Computed values

ωB97M-V/SMD//B3LYP-D4 with 12 explicit outer waters predicts that the aqueous half-reaction [SeO2(OH)2] + 2 H⁺ + 2 e⁻ ⇌ [SeO(OH)2] + H2O (remark: the method's mean absolute error on like measurements is 0.19 V; a structure keeps a stray imaginary mode; a species often fell apart among outer waters) has an E° vs SHE of 1.08 V. PBE0-D3(BJ)/SMD//B3LYP-D4 with 12 explicit outer waters gives the aqueous half-reaction [CrF(H2O)5]²⁺ + e⁻ ⇌ [CrF(H2O)5]⁺ (remark: the method's mean absolute error on like measurements is 0.19 V) an E° vs SHE of -0.41 V. LC-ωPBE-D3(BJ)/SMD//B3LYP-D4 with no outer waters gives the aqueous half-reaction [Co(OH)(H2O)5]²⁺ + H⁺ + e⁻ ⇌ [Co(H2O)6]²⁺ (remark: the same calculation in ωB97M-V/SMD missed its lab check; the method's mean absolute error on like measurements is 0.44 V) an E° vs SHE of 2.45 V. ωB97M-V/C-PCM//B3LYP-D4 with no outer waters and a literature proton hydration energy gives the aqueous half-reaction [Co(H3SiO4)(H2O)5]²⁺ + e⁻ ⇌ [Co(H3SiO4)(H2O)5]⁺ (ligand, in any protonation state: silicate) (remark: the same calculation in ωB97M-V/SMD missed its lab check) an E° vs SHE of 2.54 V. r2SCAN-D4/SMD//B3LYP-D4 with 12 explicit outer waters gives the aqueous half-reaction [Ir(OH)4(H2O)2] + e⁻ ⇌ [Ir(OH)4(H2O)2]⁻ (remark: the method's mean absolute error on like measurements is 0.30 V) an E° vs SHE of 0.03 V. ωB97M-V/SMD//B3LYP-D4 with no outer waters and a literature proton hydration energy predicts that the aqueous half-reaction [Cu(NH2OH)(H2O)5]²⁺ + e⁻ ⇌ [Cu(NH2OH)(H2O)3]⁺ + 2 H2O (ligand, in any protonation state: hydroxylamine) (remark: this method missed its lab check; the method's mean absolute error on like measurements is 0.49 V) has an E° vs SHE of 0.72 V. PBE0-D3(BJ)/SMD//B3LYP-D4 with 12 explicit outer waters predicts that the aqueous half-reaction [RuO2F(OH)2]⁻ + H2O + 2 H⁺ + 2 e⁻ ⇌ [RuF(OH)4(H2O)]⁻ (remark: the method's mean absolute error on like measurements is 0.19 V; a closed shell was kept, though an open one is lower; a structure keeps a stray imaginary mode) has an E° vs SHE of 1.19 V. ωB97M-V/SMD//B3LYP-D4 with no outer waters predicts that the aqueous half-reaction [MoO(H2O)5]²⁺ + H⁺ + e⁻ ⇌ [Mo(OH)(H2O)5]²⁺ (remark: this method missed its lab check; the method's mean absolute error on like measurements is 0.49 V) has an E° vs SHE of -0.01 V.